Calculated properties

RbLiBr2 (Immm)
functional: DFT-PBEsol
ΔH_f: -1.76 eV per atom

Ni2CoFe (#164), neutral Fe-on-Co antisite (Fe_Co), 36-atom cell, from the pure elements
functional: DFT-PBEsol
defect formation enthalpy ΔH_f: -0.07 eV

Mn2MgP2O8F2 (#1)
functional: hybrid DFT (HSE06)
cell parameter a: 5.118 angstrom
unit-cell edge length b: 5.388 angstrom
cell length c: 7.428 angstrom

Au2Sb (#194), (11-20) facet, 6.2 Å film
functional: r2SCAN+SOC
N(E) within ~0.2 eV of E_F: 0.545 states/eV per atom

BiCa2S (#166), (11-20) facet, 6.0 Å film
functional: r2SCAN+SOC
calculated bandgap: 0.00 eV

RuLi2Na2O4 (#12), Pb atom occupying a Li lattice site (Pb_Li), 1 in 6
functional: HISS
remark: not the ground state; doubtful
calculated widest band gap in the vicinity of the Fermi level: 1.195 eV

Sn4Ag (#125)
functional: r2SCAN+SOC
remark: doubtful: it includes the strain energy of another functional's geometry
ΔH_f: 0.15 eV per atom

NiTi (I4/mmm)
functional: DFT (r2SCAN)
cell parameter a: 6.100 angstrom
cell length c: 11.53 angstrom
mass density: 6.598 g cm⁻³
average nearest-neighbor distance ⟨d_NN⟩: 2.507 angstrom
average distance between Ti and its 8 nearest neighbours: 2.600 angstrom
measured: NiTi (high-temperature phase, Pm-3m): density = 6.45 g/cm³ (Nitinol, near-equiatomic)

ZnBaOS (#156), (11-20) facet, 4.0 Å film
functional: hybrid DFT (HSE06)
calculated minimum direct energy gap: 3.636 eV

pyrite-type MgTe2 (#205), (110) facet, 7.4 Å film
functional: DFT-PBEsol
E_vac − E_VBM: 4.76 eV

FeBi2HfO6 (P21/c), (010) surface, 12.0 Å film
functional: AM05
E_vac − E_F: 3.84 eV

CsTaP2O8 (C2/m), N substituting for O (site 2 of 3), 1 in 24
functional: DFT (r2SCAN)
total magnetization of the cell: 1 μ_B
maximum site-projected spin moment: 0.551 μ_B

NiCu3Sr4Ge2Si2 (#42)
functional: MACE-MPA-0 (machine-learned potential)
volume per atom: 22.5 Å3/atom

VZr2CN2 (#44)
functional: DFT-PBEsol
N(E) within ~0.2 eV of E_F: 0.495 states/eV per atom

Ag3PSe4 (#31), (100) facet, 7.8 Å film
functional: HSE12
calculated bandgap: 2.73 eV

AlLa2SrO (#123), neutral Sr-on-Al antisite (Sr_Al), 30-atom cell
functional: hybrid DFT (HSE06)
N(E) within ~0.4 eV of E_F: 0.552 states/eV per atom

AgFeY3 (#11), (010) facet, 7.6 Å film
functional: DFT (r2SCAN)
N(E) within ~0.2 eV of E_F: 1.058 states/eV per atom

Nb2SC MAX phase (P63/mmc), (11-20) surface, 8.2 Å film
functional: DFT (r2SCAN)
E_vac − E_F: 4.03 eV

AlCoMnB2 (#38)
functional: hybrid DFT (HSE06)
remark: doubtful: it includes the strain energy of another functional's geometry
ΔH_f: 0.06 eV per atom

monoclinic wolframite-type WCuO4, (010) facet, 5.5 Å film
functional: PBEsol+SOC
remark: not the ground state
N(E) within ~0.2 eV of E_F: 0.295 states/eV per atom
maximum site-projected spin moment: 0.540 μ_B
largest absolute orbital contribution to an atom's magnetic moment: 0.064 μ_B

W7Ni6 (R-3m), (10-11) surface, 12.2 Å film
functional: DFT (r2SCAN)
N(E) within ~0.2 eV of E_F: 0.937 states/eV per atom

VZrS4 (#7), (010) facet, 12.0 Å film
functional: PBEsol+DMFT
max. long-lived d moment (PM state): 1.943 μ_B
highest instantaneous on-site magnetic moment of the d electrons: 2.382 μ_B

BiLaCa2O6 (#148), (11-20) facet, 12.0 Å film
functional: DFT-PBEsol
calculated minimum direct energy gap: 1.714 eV

CuAl2-type NiTa2, Na atom occupying a Ta lattice site (Na_Ta), 1 in 16
functional: DFT-PBEsol
N(E) within ~0.4 eV of E_F: 0.918 states/eV per atom

Al2Cu3Ag (#156)
functional: EAM (force field)
lowest zone-centre optic mode frequency (negative when imaginary): 43.12 cm^-1

Sn3Ge7Si6 (Cm), neutral Si-on-Ge antisite (site 1 of 7), 48-atom cell, from the pure elements
functional: AM05
remark: doubtful: it includes the strain energy of another functional's geometry
defect formation enthalpy ΔH_f: 0.07 eV

CuAuRh2Sc4 (#166), Pd atom occupying a Cu lattice site (Pd_Cu), 1 in 4
functional: hybrid DFT (HSE06)
energy of substitution: -1.42 eV

Ir2CoZn, (110) film, about 8 Å thick, with Ni for the outermost Co
functional: DFT (r2SCAN)
magnetic moment: 0.39 μB per atom

RhCo3Mg2Ca4 (#5)
functional: DFT-PBEsol
energy relative to the composition-weighted average of Ca2MgRh2 and Ca2MgCo2 in their Immm forms: -1.877 meV per atom
isotropic Poisson ratio (VRH): 0.320
v_L (polycrystal): 4.759 km s⁻¹
v_t (polycrystal): 2.450 km s⁻¹
Debye temperature derived from elastic moduli: 299.7 K

In7Mg2 (#162), (0001) facet, 7.3 Å film
functional: hybrid DFT (HSE06)
calculated bandgap: 0.00 eV

SnScBa (#129)
functional: DFT-PBEsol
elastic constant C33: 44.63 GPa
elastic constant C44: 12.68 GPa
isotropic Poisson ratio (VRH): 0.313
v_L (polycrystal): 3.330 km s⁻¹
v_t (polycrystal): 1.736 km s⁻¹
Debye temperature derived from elastic moduli: 180.8 K

Pb3S2Te (#15), (010) facet, 13.0 Å film
functional: HISS
electron affinity (EA): 3.61 eV